First-principles data

r2SCAN meta-GGA predicts that ordered Hf0.5Ti0.5Al3 (P4/mmm, no. 123) has a ρ_calc of 5.002 g/cc, a mean nearest-neighbour distance of 2.807 Å, an a-axis lattice constant of 4.008 Å, a lattice constant c of 8.024 Å and a mean distance between the hafnium site and the 12 closest atoms of 2.860 Å. r2SCAN meta-GGA gives Hf3ZrV2N6 (P-6m2) a ρ_calc of 10.52 g/cc, a mean nearest-neighbour distance of 2.185 Å, an a-axis lattice constant of 3.035 Å, a lattice constant c of 16.08 Å and a mean distance between the vanadium site and the 6 closest atoms of 2.140 Å. r2SCAN meta-GGA gives Br2 Ca1 Cl1 Sb1 Sr2 (P4/mmm, no. 123) a ρ_calc of 3.566 g/cc, a mean nearest-neighbour distance of 3.121 Å, an a-axis lattice constant of 6.306 Å, a lattice constant c of 6.232 Å, a mean separation ⟨d⟩ between bromine and its 4 closest neighbors of 3.135 Å and a mean separation ⟨d⟩ between chlorine and its 4 closest neighbors of 3.153 Å. HSE06 hybrid DFT gives Br2 Hf1 I4 Li2 (C2/m, no. 12) a ρ_calc of 4.101 g/cc, a mean nearest-neighbour distance of 2.661 Å, an a-axis lattice constant of 13.09 Å, a b lattice parameter of 8.165 Å, a lattice constant c of 7.053 Å and a conventional-cell β of 112.5 deg. r2SCAN meta-GGA gives the La-Nb-Al compound LaNbAl4 (F-43m, no. 216) a ρ_calc of 4.909 g/cc, a mean nearest-neighbour distance of 2.873 Å, an a-axis lattice constant of 7.718 Å and a mean distance between the lanthanum site and the 16 closest atoms of 3.237 Å. HSE06 hybrid DFT predicts that SrCaAuP (F-43m) has a ρ_calc of 5.955 g/cc, a mean nearest-neighbour distance of 3.182 Å, an a-axis lattice constant of 7.348 Å and a mean distance between the phosphorus site and the 8 closest atoms of 3.182 Å. r2SCAN meta-GGA gives the Mn-Rh compound MnRh2 (C2/m, no. 12) (remark: not the ground state) a ρ_calc of 10.41 g/cc, a mean nearest-neighbour distance of 2.654 Å, an a-axis lattice constant of 8.380 Å, a b lattice parameter of 3.850 Å, a lattice constant c of 5.352 Å and a conventional-cell β of 105.6 deg. r2SCAN meta-GGA predicts that Hf3Au6Zn2Ga (Immm) has a ρ_calc of 15.10 g/cc, a mean nearest-neighbour distance of 2.819 Å, an a-axis lattice constant of 4.589 Å, a b lattice parameter of 6.675 Å, a lattice constant c of 13.78 Å and a mean distance between the gold site and the 8 closest atoms of 2.838 Å. r2SCAN meta-GGA predicts that the Sc-Nb-Zn compound Sc2NbZn (P4/mmm, no. 123) has a ρ_calc of 5.281 g/cc, a mean nearest-neighbour distance of 2.935 Å, an a-axis lattice constant of 3.126 Å, a lattice constant c of 7.985 Å and a mean distance between the niobium site and the 12 closest atoms of 3.089 Å. r2SCAN meta-GGA predicts that LaMgPtGe2 (lanthanum magnesium platinum germanide) (I-4m2, no. 119) has a ρ_calc of 8.342 g/cc, a mean nearest-neighbour distance of 2.700 Å, an a-axis lattice constant of 4.253 Å, a lattice constant c of 11.08 Å and a mean distance between the lanthanum site and the 16 closest atoms of 3.376 Å. r2SCAN meta-GGA predicts that Al1 As1 Hg1 Se1 (R3m, no. 160) has a ρ_calc of 6.167 g/cc, a mean nearest-neighbour distance of 2.458 Å, an a-axis lattice constant of 4.131 Å, a lattice constant c of 20.85 Å and a mean distance between the mercury site and the 4 closest atoms of 2.671 Å. r²SCAN+rVV10 gives Sn2ReMoS8 (tin rhenium molybdenum sulfide) (P3m1, no. 156) a ρ_calc of 5.277 g/cc, a mean nearest-neighbour distance of 2.494 Å, an a-axis lattice constant of 3.399 Å, a lattice constant c of 24.41 Å and a mean distance between the rhenium site and the 6 closest atoms of 2.416 Å.